hafnium tungstate (space group P-3m1)
functional: hybrid DFT (HSE06)
formation energy: -2.5 eV/atom

CaTc2Ge2 (space group I4/mmm)
functional: DFT (r2SCAN)
formation energy: -0.3 eV/atom

MgNi4P3 (space group P4/mmm)
functional: DFT (r2SCAN)
formation energy: -0.6 eV/atom

Ca3MgNi8O16 (space group Pm)
functional: DFT (r2SCAN)
formation energy: -1.7 eV/atom

MgBeSi2As4 (space group I-42m)
functional: DFT (r2SCAN)
formation energy: -0.3 eV/atom

Bi3FeMo2O12 (space group C2/c)
functional: r2SCAN+U
formation energy: -1.7 eV/atom

FeCoP2 (space group P21/m)
functional: DFT (r2SCAN)
formation energy: -0.5 eV/atom

CdI2-type hafnium disulfide
functional: vdW-DF-cx
formation energy: -1.6 eV/atom